First-principles data

MgZn<sub>7</sub>Se<sub>8</sub> (magnesium zinc selenide) (No. 216), substitutional Sn impurity at the Zn site, ordered alloy, Wyckoff position 4b, coordinated by 4 Se at an average distance of 2.47 Å / r2SCAN meta-GGA / nearest-neighbor Sn-Se distance (charge state +2) 2.55 Å / distance of the Sn atom from the lattice site, charge +2 0.02 Å